Q: What does rev-vdW-DF2 give for a sheet of CuO2 [R-3m] (1 layer)?
A: The cleavage energy Ecl is 0.48 J/m^2.

Task: estimate the GAM result for O₁₂ReU₃ [Im-3m, no. 229].
Answer: heat of formation -2.32 eV/atom

Q: What does SCAN give for InGa2N2As [P3m1]?
A: The electronic density of states near the Fermi level (within about 0.4 eV) is 0.076 states/eV per atom.

Q: What does AM05 give for Ba_{K} in ordered K₀.₅Na₀.₅SrCl₃ [R3, no. 146] (1 in 4)?
A: The substitutional energy is 1.08 eV.

Task: estimate the r²SCAN result for the (100) surface of V7Co [I4/mmm] (4.1 Å film).
Answer: average distance from each atom to its closest neighbor 2.352 Å, vertical distance between the film's topmost and bottommost nuclei 2.332 Å and separation of the closest pair of atoms 2.299 Å

Q: What does MS-PBEl give for Al₄Pd₂Sc₃ [P-6, no. 174] (remark: doubtful: it includes the strain energy of another functional's geometry)?
A: The heat of formation is -0.79 eV/atom.

Q: What does DSH give for Re_{Cu} in BaCu₂O₂ [I4₁/amd, no. 141] (1 in 12)?
A: The calculated max. energy gap near EF is 2.119 eV and the calculated energy of the lowest unoccupied state relative to the highest occupied state is 2.119 eV.

Q: What does r²SCAN give for Na_{Mo} (site 1 of 2) in molybdenum mononitride [P31c, no. 159] (1 in 16)?
A: The electronic density of states near the Fermi level (within about 0.4 eV) is 0.392 states/eV per atom.

Task: estimate the HSE result for an AuGa₂RhSr(110) slab [P4/nmm, no. 129] (8.7 Å film).
Answer: work function 3.68 eV

Q: What does GGA-PBEsol give for a neutral H interstitial in Ca2Ir4ZnGa3 [P-4m2] (40-atom cell, from the pure elements)?
A: The defect formation energy is -0.30 eV.

Task: estimate the rVV10 result for Se₇TaTeW₃ [P3m1, no. 156].
Answer: heat of formation -0.43 eV/atom

Q: What does PBEsol+DMFT give for Bi₂Br₂MgMnS₄ [C2/m, no. 12] (remark: not the ground state)?
A: The calculated VBM–CBM gap is 2.00 eV.

Q: What does rev-vdW-DF2 give for an Ag₂Ba₂S₂Se(001) slab [C2/m, no. 12] (11.9 Å film)?
A: The VBM depth below vacuum is 4.55 eV.

Task: estimate the HSE result for a CdHg₂Se₃(010) slab [Cc, no. 9] (6.5 Å film).
Answer: calculated smallest valence-to-conduction band gap at the same k-point 1.628 eV

Q: What does HSE give for an Au₄HfSc(010) slab [C2/m, no. 12] (5.3 Å film)?
A: The work function is 4.08 eV.

Task: estimate the GGA-PBEsol result for a Cu₂FePt(110) slab [P4mm, no. 99] (9.5 Å film).
Answer: calculated VBM–CBM gap 0.00 eV